Relaxed structures from a DFT study of these cases:
- an O vacancy with added F near the interface of SiO2 on the polar faces of GaN
- an O vacancy near the interface of SiO2 on the polar faces of GaN

They can include metastable forms and reference structures, such as a clean host or a free molecule. Learned potentials proposed many of the starting structures, and made any amorphous part.

A periodic cell (FGa79H6N75O72Si33, charge +1), relaxed in r2SCAN:
266
Lattice="11.4786 0 0 -0.4415 11.4701 0 0.483 -0.349 25.1699" pbc="T T T"
N 2.3 8.863 0.438
N 8.457 7.216 0.518
N 4.596 11.13 0.6
N 9.382 4.195 0.703
N 6.251 4.897 0.747
N 3.225 5.748 0.716
N 0.117 6.492 0.72
N 5.412 8.03 0.685
N 10.709 9.576 0.83
N 7.723 10.371 0.847
N 1.888 0.473 0.855
N 10.317 1.201 0.909
N 7.2 1.94 0.898
N 1.013 3.482 0.851
N 4.114 2.738 0.968
Ga 4.073 9.365 1.21
Ga 3.721 0.897 1.342
Ga 8.017 5.445 1.266
Ga 1.881 7.076 1.258
Ga 10.254 7.748 1.251
Ga 7.199 8.565 1.324
Ga 1.028 10.102 1.319
Ga 6.759 0.128 1.381
Ga 8.98 2.444 1.435
Ga 2.766 4.011 1.432
Ga 11.124 4.751 1.36
Ga 5.001 6.22 1.365
Ga 0.565 1.718 1.501
Ga 5.885 3.201 1.523
Ga 9.456 10.903 1.495
N 1.905 7.06 3.245
N 10.257 7.789 3.247
N 4.099 9.331 3.218
N 6.761 0.134 3.348
N 3.686 0.903 3.331
N 11.153 4.734 3.323
N 8.067 5.507 3.26
N 4.996 6.27 3.312
N 7.197 8.55 3.282
N 1.027 10.083 3.284
N 0.589 1.691 3.425
N 8.96 2.448 3.392
N 5.879 3.203 3.44
N 2.774 3.99 3.369
N 9.425 10.859 3.422
Ga 3.224 5.785 3.935
Ga 0.128 6.535 3.893
Ga 8.513 7.272 3.932
Ga 5.421 8.063 3.914
Ga 2.356 8.828 3.919
Ga 10.748 9.553 3.942
Ga 1.92 0.39 3.958
Ga 10.296 1.182 4.023
Ga 7.201 1.912 4.008
Ga 4.094 2.691 3.99
Ga 1.008 3.487 3.993
Ga 9.382 4.25 3.96
Ga 6.324 5.009 3.973
Ga 7.644 10.328 3.968
Ga 4.552 11.092 3.95
N 1.909 0.391 5.921
N 4.097 2.703 5.947
N 1.013 3.472 5.934
N 9.384 4.248 5.919
N 6.32 5.009 5.928
N 3.245 5.776 5.886
N 0.142 6.532 5.872
N 8.518 7.282 5.906
N 5.441 8.06 5.897
N 2.364 8.837 5.888
N 10.759 9.568 5.904
N 7.652 10.331 5.934
N 4.563 11.099 5.924
N 10.302 1.171 5.979
N 7.194 1.923 5.952
Ga 3.67 0.904 6.538
Ga 8.958 2.456 6.544
Ga 5.877 3.223 6.548
Ga 2.774 4.006 6.533
Ga 11.159 4.745 6.516
Ga 1.921 7.047 6.492
Ga 10.287 7.798 6.522
Ga 9.431 10.83 6.546
Ga 6.772 0.137 6.562
Ga 0.609 1.681 6.561
Ga 8.069 5.511 6.585
Ga 5 6.279 6.554
Ga 7.203 8.555 6.561
Ga 4.124 9.32 6.557
Ga 1.031 10.087 6.559
N 1.95 7.051 8.427
N 6.789 0.141 8.532
N 3.671 0.91 8.496
N 0.63 1.678 8.54
N 8.95 2.447 8.486
N 5.873 3.23 8.504
N 2.757 4.024 8.478
N 11.154 4.729 8.466
N 5.014 6.276 8.527
N 10.285 7.803 8.483
N 4.143 9.321 8.543
N 1.036 10.093 8.544
N 9.455 10.821 8.512
N 8.057 5.502 8.564
N 7.22 8.56 8.552
Ga 10.294 1.174 9.041
Ga 0.183 6.529 8.992
Ga 7.187 1.951 9.134
Ga 4.076 2.735 9.052
Ga 1.014 3.498 9.129
Ga 9.399 4.215 9.136
Ga 2.352 8.798 9.135
Ga 4.566 11.137 9.111
Ga 1.944 0.389 9.19
Ga 6.283 4.987 9.232
Ga 3.24 5.784 9.164
Ga 8.546 7.275 9.165
Ga 5.465 8.029 9.171
Ga 10.769 9.545 9.199
Ga 7.696 10.352 9.155
N 4.017 2.767 10.939
N 0.25 6.529 10.861
N 10.296 1.179 10.953
N 7.157 1.949 11.094
N 9.387 4.191 11.088
N 3.261 5.787 11.089
N 2.391 8.809 11.09
N 7.761 10.368 11.147
N 4.555 11.161 11.093
N 0.958 3.496 11.152
N 8.542 7.263 11.18
N 5.492 8.058 11.235
N 10.812 9.478 11.22
N 1.964 0.409 11.285
N 6.236 4.959 11.255
Ga 0.547 1.667 11.508
Ga 4.135 9.362 11.477
Ga 11.131 4.861 11.601
Ga 6.804 0.166 11.706
Ga 3.778 1.059 11.74
Ga 8.955 2.401 11.706
Ga 5.746 3.12 11.721
Ga 10.392 7.603 11.67
Ga 7.276 8.602 11.676
Ga 9.575 10.886 11.725
Ga 2.766 4.026 11.776
Ga 8.038 5.431 11.766
Ga 1.921 7.007 11.785
Ga 1.096 10.034 11.914
Ga 4.93 6.261 11.975
O 10.641 6.048 13.059
O 4.899 2.013 13.199
O 10.75 0.011 13.33
H 2.762 3.95 13.299
H 1.711 6.906 13.291
O 8.855 1.871 13.44
O 6.102 11.135 13.408
O 8.178 5.341 13.557
O 1.409 9.697 13.654
O 4.808 6.415 13.797
F 7.373 8.979 13.814
Si 9.609 5.57 14.243
Si 9.739 0.836 14.308
Si 6.934 10.431 14.552
Si 4.939 2.407 14.805
O 6.044 3.613 14.866
O 10.117 4.206 14.92
O 3.149 8.079 14.941
O 8.306 11.156 14.949
Si 2.308 9.464 14.955
O 3.417 10.668 14.982
Si 3.92 6.667 15.134
O 3.486 2.889 15.313
O 2.819 5.464 15.307
O 9.623 6.803 15.292
O 10.565 1.643 15.439
O 5.406 1.163 15.724
O 0.96 3.486 15.659
O 5.92 10.16 15.76
Si 10.872 3.17 15.91
Si 2.473 4.004 15.924
O 7.372 5.799 16.033
Si 4.586 11.08 16.024
Si 6.761 4.279 16.168
O 1.446 9.524 16.302
O 4.78 6.763 16.544
Si 8.512 6.904 16.457
O 8.145 8.484 16.633
O 7.877 3.243 16.695
O 10.428 9.872 16.879
O 5.6 4.411 17.294
O 10.325 3.317 17.444
O 2.605 4.083 17.508
Si 0.427 9.59 17.527
Si 8.952 9.616 17.504
O 4.099 10.833 17.529
O 8.006 10.914 17.693
Si 5.25 5.9 17.864
O 9.106 6.452 17.885
Si 8.801 3.158 18.038
O 0.459 8.174 18.33
O 0.865 10.803 18.528
O 6.588 6.389 18.689
O 8.555 1.772 18.814
Si 2.706 4.846 18.915
O 4.037 5.781 18.917
Si 7.948 0.287 19.004
O 9.295 9.15 19.02
Si 4.807 -0.164 19.062
O 6.355 0.28 19.137
O 8.342 4.324 19.075
Si 8.121 5.933 19.075
O 1.422 5.798 19.159
O 3.933 1.174 19.319
Si 0.958 7.286 19.596
O 2.821 3.65 19.974
O 3.978 10.049 20.027
Si 1.137 -0.157 20.07
O 2.249 8.017 20.238
O 1.588 1.378 20.326
Si 3.057 2.1 20.33
O 8.08 11.042 20.347
Si 9.37 10.072 20.364
O 8.585 6.575 20.472
O 10.629 11.078 20.462
O 11.214 7.107 20.663
Si 2.824 9.355 20.946
O 1.611 10.42 21.053
Si 9.751 7.336 21.307
O 9.445 8.921 21.48
O 3.906 2.205 21.7
O 5.347 0.057 22.316
O 3.226 8.928 22.466
Si 4.819 1.486 22.807
O 9.658 6.742 22.835
O 5.726 8.969 23.397
O 4.926 4.484 23.498
O 11.068 4.584 23.54
O 1.109 7.651 23.517
O 6.037 2.246 23.573
O 9.775 2.226 23.623
O 8.366 4.417 23.635
O 2.329 5.048 23.56
O 1.126 1.196 23.733
O 6.972 6.567 23.656
O 7.792 -0.242 23.8
O 4.274 6.922 23.802
O 8.318 8.638 23.84
Si 2.28 8.703 23.784
Ga 5.603 10.712 23.76
O 9.917 10.653 23.824
Ga 0.761 5.899 23.924
Si 8.526 7.051 23.948
O 1.633 10.202 23.88
O 3.708 1.02 23.965
Si 9.794 3.768 24.046
Ga 6.605 4.011 23.962
Ga 10.86 0.895 24.1
Si 3.779 5.391 24.085
Si 5.735 7.569 24.081
Si 8.449 10.174 24.243
Si 2.311 0.28 24.264
H 7.657 1.559 25.041
H 1.504 3.078 24.996
H 11.137 9.349 24.983
H 4.684 2.414 25.123

A periodic cell (FGa79H6N75O72Si33, net moment 1 μB), relaxed in r2SCAN:
266
Lattice="11.4786 0 0 -0.4415 11.4701 0 0.483 -0.349 25.1699" pbc="T T T"
N 2.29 8.851 0.429
N 8.451 7.201 0.506
N 4.589 11.114 0.582
N 9.376 4.18 0.685
N 6.245 4.883 0.733
N 3.22 5.735 0.696
N 0.111 6.476 0.701
N 5.405 8.019 0.666
N 1.006 3.466 0.836
N 10.699 9.561 0.817
N 7.715 10.361 0.832
N 1.874 0.456 0.85
N 10.312 1.188 0.893
N 7.194 1.926 0.881
N 4.105 2.724 0.956
Ga 1.875 7.06 1.247
Ga 10.248 7.732 1.241
Ga 4.067 9.352 1.202
Ga 3.712 0.882 1.329
Ga 11.118 4.735 1.348
Ga 8.012 5.429 1.257
Ga 7.193 8.553 1.312
Ga 1.016 10.087 1.319
Ga 6.75 0.115 1.37
Ga 8.973 2.428 1.423
Ga 2.759 3.998 1.421
Ga 4.995 6.208 1.351
Ga 0.557 1.705 1.497
Ga 5.878 3.185 1.51
Ga 9.449 10.891 1.483
N 8.062 5.489 3.242
N 1.899 7.045 3.226
N 10.251 7.774 3.228
N 4.09 9.317 3.2
N 6.752 0.12 3.33
N 3.677 0.887 3.314
N 11.148 4.718 3.306
N 4.988 6.255 3.29
N 7.19 8.535 3.263
N 1.019 10.069 3.275
N 0.582 1.676 3.415
N 8.953 2.431 3.374
N 5.872 3.185 3.422
N 2.767 3.975 3.354
N 9.417 10.845 3.405
Ga 9.376 4.231 3.949
Ga 3.217 5.77 3.923
Ga 0.122 6.521 3.881
Ga 8.508 7.257 3.917
Ga 5.414 8.049 3.902
Ga 2.349 8.813 3.912
Ga 10.739 9.539 3.934
Ga 4.545 11.078 3.941
Ga 1.914 0.376 3.956
Ga 10.288 1.166 4.019
Ga 7.195 1.896 4.001
Ga 4.088 2.675 3.982
Ga 1.002 3.471 3.987
Ga 6.316 4.992 3.958
Ga 7.636 10.314 3.957
N 0.137 6.518 5.849
N 1.903 0.378 5.914
N 7.19 1.905 5.939
N 4.093 2.685 5.933
N 1.008 3.454 5.922
N 9.38 4.226 5.899
N 6.311 4.988 5.902
N 3.236 5.759 5.866
N 8.514 7.266 5.878
N 5.431 8.044 5.871
N 2.356 8.822 5.871
N 10.751 9.556 5.885
N 7.645 10.317 5.911
N 4.556 11.085 5.904
N 10.296 1.154 5.966
Ga 3.666 0.886 6.538
Ga 8.953 2.436 6.546
Ga 5.874 3.205 6.545
Ga 2.771 3.99 6.525
Ga 11.154 4.734 6.501
Ga 4.994 6.261 6.539
Ga 1.916 7.032 6.483
Ga 10.283 7.786 6.51
Ga 7.196 8.538 6.544
Ga 4.118 9.307 6.548
Ga 9.42 10.812 6.546
Ga 6.765 0.118 6.559
Ga 0.599 1.664 6.563
Ga 8.061 5.494 6.561
Ga 1.021 10.071 6.556
N 11.151 4.724 8.441
N 1.947 7.036 8.411
N 6.78 0.119 8.517
N 3.668 0.893 8.492
N 0.618 1.663 8.538
N 8.949 2.424 8.484
N 5.871 3.205 8.495
N 2.757 4.007 8.463
N 8.047 5.479 8.517
N 5.008 6.25 8.495
N 10.287 7.796 8.456
N 7.211 8.537 8.502
N 4.134 9.31 8.518
N 1.025 10.079 8.534
N 9.441 10.801 8.499
Ga 0.175 6.524 8.985
Ga 10.281 1.141 9.06
Ga 7.183 1.92 9.141
Ga 4.074 2.719 9.051
Ga 1.007 3.495 9.11
Ga 9.392 4.21 9.111
Ga 8.537 7.258 9.138
Ga 2.349 8.785 9.124
Ga 4.566 11.116 9.118
Ga 1.941 0.372 9.184
Ga 6.282 4.97 9.217
Ga 3.241 5.772 9.153
Ga 5.465 8.008 9.159
Ga 10.754 9.536 9.206
Ga 7.68 10.31 9.17
N 4.017 2.752 10.938
N 0.253 6.527 10.853
N 10.299 1.14 10.979
N 9.39 4.188 11.046
N 7.159 1.913 11.1
N 0.955 3.501 11.119
N 3.257 5.772 11.075
N 8.562 7.215 11.085
N 2.378 8.805 11.075
N 7.734 10.322 11.117
N 4.554 11.139 11.109
N 6.238 4.939 11.234
N 5.465 8.018 11.15
N 10.797 9.483 11.227
N 1.961 0.405 11.276
Ga 0.553 1.678 11.452
Ga 4.142 9.323 11.456
Ga 11.118 4.861 11.585
Ga 10.366 7.598 11.641
Ga 6.818 0.105 11.723
Ga 3.782 1.044 11.74
Ga 8.962 2.41 11.669
Ga 5.757 3.104 11.715
Ga 8.045 5.437 11.734
Ga 2.763 4.022 11.762
Ga 1.921 7 11.771
Ga 9.502 10.843 11.775
Ga 4.941 6.268 11.943
Ga 7.274 8.521 11.855
Ga 1.088 10.022 11.898
O 10.65 6.036 13.059
O 4.892 2.035 13.211
H 2.71 3.961 13.285
H 1.732 6.929 13.283
O 8.985 2.145 13.443
O 10.453 -0.093 13.454
O 8.18 5.351 13.528
O 6.18 11.168 13.459
O 1.429 9.748 13.649
O 4.804 6.42 13.775
Si 9.59 5.619 14.239
Si 9.685 1.018 14.357
F 7.774 9.342 14.37
Si 6.983 10.681 14.743
Si 4.915 2.476 14.802
O 6.061 3.64 14.867
O 3.226 8.169 14.919
O 10.073 4.319 15.044
Si 2.325 9.518 14.951
O 3.384 10.76 15.022
Si 3.965 6.739 15.123
O 8.538 0.262 15.229
O 3.466 3.008 15.27
O 9.584 6.891 15.254
O 10.716 1.76 15.369
O 2.826 5.583 15.354
O 0.96 3.669 15.72
O 5.317 1.271 15.793
Si 10.895 3.264 15.943
Si 2.491 4.115 15.941
O 5.896 10.335 15.878
O 7.404 5.787 16.039
Si 4.529 11.183 16.084
Si 6.78 4.278 16.177
O 1.455 9.521 16.302
O 4.838 6.817 16.534
Si 8.537 6.893 16.476
O 7.87 3.233 16.738
O 8.133 8.428 16.814
O 10.433 9.824 16.891
O 5.608 4.44 17.291
O 10.332 3.294 17.483
O 2.683 4.12 17.525
Si 0.441 9.58 17.53
Si 8.989 9.571 17.585
O 4.015 10.908 17.579
Si 5.296 5.941 17.848
O 8.055 10.869 17.774
O 9.176 6.363 17.868
Si 8.807 3.141 18.069
O 0.504 8.165 18.335
O 0.846 10.8 18.543
O 6.645 6.396 18.678
O 8.567 1.755 18.851
Si 2.773 4.884 18.928
O 4.089 5.842 18.918
Si 7.978 0.265 19.048
Si 4.825 -0.149 19.103
O 8.354 4.302 19.123
Si 8.17 5.915 19.07
O 9.404 9.156 19.097
O 6.385 0.242 19.154
O 1.475 5.812 19.19
O 4.001 1.208 19.408
Si 0.99 7.294 19.613
O 2.893 3.691 19.993
Si 1.157 -0.124 20.075
O 4.011 10.047 20.052
O 1.605 1.42 20.292
O 2.258 8.045 20.273
Si 3.077 2.137 20.36
Si 9.423 10.09 20.43
O 8.113 11.034 20.404
O 8.623 6.597 20.456
O 10.665 11.119 20.532
O 11.244 7.103 20.676
Si 2.843 9.382 20.968
O 1.657 10.478 21.059
Si 9.781 7.341 21.314
O 9.503 8.927 21.535
O 3.858 2.228 21.77
O 5.354 0.067 22.298
O 3.23 8.958 22.493
Si 4.806 1.477 22.823
O 9.663 6.726 22.834
O 5.734 8.956 23.37
O 4.931 4.487 23.474
O 11.067 4.564 23.522
O 2.329 5.034 23.539
O 1.115 7.63 23.497
O 6.02 2.237 23.593
O 9.774 2.212 23.602
O 8.362 4.398 23.615
O 6.971 6.555 23.641
O 1.127 1.187 23.72
Ga 5.594 10.697 23.742
O 7.783 -0.257 23.782
O 4.269 6.915 23.784
O 8.315 8.625 23.833
Si 2.266 8.695 23.79
O 9.907 10.646 23.811
Ga 0.758 5.879 23.91
Si 8.524 7.04 23.939
O 1.584 10.18 23.883
O 3.711 0.961 23.975
Si 9.79 3.752 24.03
Ga 6.602 4.005 23.957
Ga 10.859 0.885 24.089
Si 3.778 5.382 24.067
Si 5.733 7.56 24.064
Si 8.441 10.164 24.232
Si 2.295 0.254 24.262
H 7.648 1.545 25.024
H 1.497 3.058 24.983
H 11.134 9.336 24.971
H 4.684 2.404 25.112

A periodic cell (FGa79H6N75O72Si33, charge -1), relaxed in r2SCAN:
266
Lattice="11.4786 0 0 -0.4415 11.4701 0 0.483 -0.349 25.1699" pbc="T T T"
N 2.304 8.864 0.42
N 8.463 7.22 0.5
N 4.605 11.132 0.586
N 9.393 4.195 0.681
N 6.259 4.894 0.724
N 3.233 5.746 0.696
N 0.125 6.489 0.705
N 5.417 8.033 0.67
N 1.899 0.474 0.838
N 1.024 3.479 0.835
N 10.719 9.576 0.814
N 7.733 10.373 0.828
N 10.329 1.199 0.892
N 7.214 1.938 0.875
N 4.127 2.734 0.945
Ga 10.265 7.749 1.249
Ga 4.08 9.367 1.208
Ga 3.731 0.897 1.343
Ga 8.027 5.444 1.258
Ga 1.89 7.074 1.253
Ga 7.207 8.567 1.321
Ga 1.037 10.103 1.318
Ga 6.77 0.13 1.378
Ga 8.992 2.444 1.428
Ga 2.78 4.007 1.423
Ga 11.135 4.748 1.357
Ga 5.01 6.218 1.355
Ga 0.577 1.716 1.497
Ga 5.898 3.198 1.509
Ga 9.467 10.901 1.488
N 8.088 5.503 3.24
N 1.924 7.058 3.225
N 10.277 7.787 3.232
N 4.115 9.329 3.2
N 6.782 0.131 3.33
N 3.703 0.898 3.314
N 11.173 4.732 3.308
N 5.014 6.265 3.29
N 7.217 8.547 3.265
N 1.046 10.08 3.269
N 0.61 1.684 3.409
N 8.981 2.444 3.372
N 5.901 3.196 3.417
N 2.795 3.986 3.351
N 9.444 10.854 3.405
Ga 3.242 5.783 3.932
Ga 0.15 6.534 3.896
Ga 8.536 7.269 3.929
Ga 5.44 8.059 3.911
Ga 2.374 8.825 3.922
Ga 10.77 9.551 3.949
Ga 1.94 0.384 3.968
Ga 10.317 1.177 4.023
Ga 7.225 1.908 4.008
Ga 4.117 2.686 3.99
Ga 1.03 3.48 3.991
Ga 9.403 4.244 3.961
Ga 6.344 5.003 3.966
Ga 7.664 10.325 3.971
Ga 4.573 11.09 3.95
N 1.937 0.379 5.913
N 7.23 1.916 5.939
N 4.13 2.692 5.929
N 1.042 3.463 5.914
N 9.415 4.237 5.905
N 6.349 5 5.904
N 3.267 5.774 5.868
N 0.176 6.534 5.857
N 8.551 7.275 5.886
N 5.468 8.053 5.871
N 2.39 8.834 5.871
N 10.793 9.564 5.895
N 7.681 10.324 5.918
N 4.592 11.094 5.9
N 10.332 1.162 5.957
Ga 2.806 3.998 6.529
Ga 11.196 4.745 6.513
Ga 5.029 6.271 6.549
Ga 1.956 7.053 6.512
Ga 10.32 7.796 6.533
Ga 6.798 0.129 6.57
Ga 3.699 0.891 6.553
Ga 0.635 1.67 6.574
Ga 8.997 2.441 6.561
Ga 5.911 3.214 6.552
Ga 8.098 5.503 6.579
Ga 7.23 8.545 6.563
Ga 4.152 9.317 6.558
Ga 1.065 10.077 6.596
Ga 9.462 10.825 6.556
N 11.204 4.741 8.438
N 1.997 7.067 8.437
N 6.825 0.133 8.515
N 3.71 0.893 8.487
N 0.661 1.668 8.517
N 9.008 2.428 8.49
N 5.921 3.217 8.494
N 2.802 4.012 8.45
N 8.091 5.491 8.536
N 5.049 6.257 8.493
N 10.327 7.801 8.479
N 7.252 8.54 8.522
N 4.184 9.317 8.499
N 9.491 10.81 8.496
N 1.081 10.075 8.565
Ga 4.117 2.719 9.043
Ga 0.23 6.535 9.009
Ga 10.352 1.142 9.108
Ga 7.238 1.934 9.145
Ga 1.053 3.485 9.128
Ga 9.453 4.215 9.114
Ga 7.73 10.335 9.148
Ga 1.972 0.392 9.226
Ga 6.317 4.98 9.231
Ga 3.279 5.773 9.152
Ga 8.585 7.261 9.155
Ga 5.473 8.024 9.18
Ga 2.442 8.812 9.217
Ga 10.799 9.551 9.232
Ga 4.604 11.103 9.154
N 4.068 2.76 10.923
N 0.3 6.546 10.878
N 10.361 1.118 10.996
N 9.455 4.209 11.035
N 7.231 1.948 11.101
N 1.019 3.516 11.071
N 3.304 5.778 11.065
N 5.523 7.994 11.127
N 7.77 10.318 11.102
N 4.622 11.152 11.079
N 2.01 0.402 11.237
N 8.605 7.229 11.158
N 2.522 8.827 11.159
N 10.824 9.495 11.241
N 6.282 4.938 11.251
Ga 11.2 4.849 11.598
Ga 7.285 8.536 11.584
Ga 6.857 0.155 11.692
Ga 3.817 1.024 11.676
Ga 0.615 1.714 11.703
Ga 9.047 2.415 11.671
Ga 5.791 3.094 11.715
Ga 2.795 4.02 11.743
Ga 8.097 5.401 11.75
Ga 10.439 7.615 11.675
Ga 1.993 7.027 11.783
Ga 9.526 10.861 11.844
Ga 4.969 6.27 11.936
Ga 4.277 9.359 11.923
Ga 1.155 10.031 11.871
O 10.689 5.994 13.089
O 4.91 1.997 13.195
H 2.808 3.967 13.266
H 1.772 6.838 13.281
O 9.159 2.209 13.447
O 0.339 1.782 13.473
O 8.221 5.27 13.542
O 6.396 11.248 13.465
F 6.934 8.705 13.619
O 1.229 9.603 13.636
O 9.667 11.206 13.636
O 4.74 6.465 13.78
Si 5.707 9.867 13.871
Si 10.368 1.294 14.044
Si 9.625 5.567 14.26
Si 4.894 2.379 14.793
O 6.013 3.567 14.909
Si 2.119 9.433 14.944
O 3.073 8.116 14.982
Si 3.848 6.692 15.117
O 3.051 10.78 15.068
O 10.112 4.338 15.161
O 9.522 6.883 15.222
O 3.448 2.903 15.291
O 2.76 5.478 15.306
O 5.447 9.938 15.467
O 10.461 1.699 15.633
O 5.278 1.102 15.719
O 0.929 3.529 15.858
Si 2.458 4.013 15.938
O 7.297 5.799 15.995
Si 4.358 11.048 15.988
Si 10.839 3.216 16.07
Si 6.726 4.271 16.182
O 1.247 9.376 16.287
Si 8.43 6.913 16.403
O 4.702 6.76 16.548
O 8.006 8.47 16.63
O 7.853 3.271 16.746
O 10.284 9.885 16.917
O 5.58 4.426 17.325
O 2.731 4.099 17.513
Si 0.283 9.564 17.529
Si 8.791 9.612 17.483
O 4.063 10.776 17.538
O 10.29 3.352 17.615
O 7.855 10.925 17.66
O 9.041 6.433 17.829
Si 5.206 5.918 17.863
Si 8.743 3.179 18.103
O 0.312 8.181 18.392
O 0.808 10.786 18.488
O 6.543 6.439 18.675
O 8.469 1.781 18.858
Si 2.705 4.855 18.916
Si 4.733 -0.159 19.046
Si 7.856 0.297 18.996
O 4.032 5.797 18.973
Si 8.07 5.96 19.048
O 9.116 9.133 19.004
O 8.253 4.348 19.13
O 1.4 5.8 19.108
O 6.266 0.308 19.173
O 3.844 1.18 19.257
Si 0.906 7.266 19.587
Si 1.065 -0.178 20.029
O 2.742 3.651 19.984
O 3.894 10.077 20.035
O 2.207 8.001 20.209
O 1.535 1.35 20.32
Si 2.996 2.094 20.303
Si 9.284 10.063 20.327
O 7.997 11.037 20.335
O 8.554 6.61 20.441
O 10.543 11.078 20.377
O 11.198 7.047 20.687
Si 2.75 9.346 20.927
O 1.502 10.374 21.028
Si 9.728 7.332 21.289
O 9.451 8.925 21.45
O 3.886 2.172 21.653
O 5.341 0.045 22.307
O 3.188 8.918 22.437
Si 4.809 1.48 22.773
O 9.632 6.74 22.816
O 5.713 8.972 23.381
O 6.03 2.25 23.523
O 4.926 4.489 23.475
O 11.063 4.593 23.513
O 2.331 5.058 23.54
O 1.093 7.657 23.514
O 9.792 2.228 23.598
O 8.364 4.4 23.61
O 6.968 6.571 23.643
O 1.13 1.198 23.715
O 7.793 -0.242 23.777
O 4.273 6.924 23.785
O 8.312 8.646 23.815
Si 2.27 8.704 23.776
Ga 5.602 10.715 23.758
O 9.918 10.657 23.8
O 3.704 1.032 23.939
Ga 6.603 4.007 23.945
Ga 0.759 5.899 23.916
Si 8.519 7.061 23.94
O 1.635 10.209 23.863
Si 9.797 3.768 24.028
Ga 10.867 0.895 24.094
Si 3.781 5.394 24.072
Si 5.732 7.574 24.071
Si 8.452 10.18 24.23
Si 2.315 0.284 24.254
H 7.676 1.553 25.019
H 1.513 3.074 24.982
H 11.15 9.345 24.967
H 4.691 2.404 25.1
